Computed values

TiNb3Co7Cu (Cm), neutral Co vacancy (next to 6 Co), 36-atom cell
functional: r2SCAN
remark: doubtful: the cells may be in different spin or electronic states, so their differences needn't come from the stated change
mean density of states in a window of roughly ±0.4 eV centred on EF: 1.095 states/eV per atom
spin polarization P close to the Fermi level: -9.04 %
net spin magnetization integrated over the cell: 29.29 Bohr magnetons
largest local magnetic moment (spin contribution): 1.661 Bohr magnetons

CaPt3Al2 (P6/mmm), Sc-for-Ca substitution, 25% Sc
functional: PBEsol
remark: doubtful
mean density of states in a window of roughly ±0.4 eV centred on EF: 0.329 states/eV per atom

Zr3Zn3N (Fd-3m), vanadium-for-Zr substitution, 1 in 12
functional: PBEsol
mean density of states in a window of roughly ±0.4 eV centred on EF: 0.655 states/eV per atom

AlB2-type TaB2 (P6/mmm), Al substituting for Ta, 12.5% Al
functional: HISS
mean density of states in a window of roughly ±0.4 eV centred on EF: 0.248 states/eV per atom